Calculated properties

[r²SCAN+U] PtVO4 [I41md]: K_0 = 262 GPa